Simulation summary

[PBEsol] palladium oxide (PdO) (P63mc) (remark: doubtful: a missing or small moment may come from starting with too little spin, or none): energy per atom referenced to the P42/mmc structure = 469.1 meV atom⁻¹